Simulation summary

Task: estimate the r2SCAN on HSE06 geometries result for C on Al's site next to Ca on Al's site in α-Al2O3 (R-3c) (charge -3, spin 1/2, about C1 symmetry, nucleus: O with 4 Al at 1.85 to 1.99 Å, 2.39 Å from the atom with the most spin) (remark: in a test radical the isotropic part was over 25% off the all-electron value).
Answer: isotropic ¹⁷O hyperfine coupling a -22.7 MHz and axial ¹⁷O hyperfine coupling b (A∥ = a + 2b) -5.42 MHz

Task: estimate the r2SCAN on HSE06 geometries result for Hg on Hf's site in monoclinic HfO2 (P21/c) (charge -1, spin 1/2, about C1 symmetry, nucleus: O with 2 Hf at 2.01 to 2.07 Å and 1 Hg at 2.12 Å, 2.69 Å from the atom with the most spin) (remark: in a test radical the isotropic part was over 25% off the all-electron value).
Answer: isotropic ¹⁷O hyperfine coupling a -57.7 MHz and axial ¹⁷O hyperfine coupling b (A∥ = a + 2b) -33.9 MHz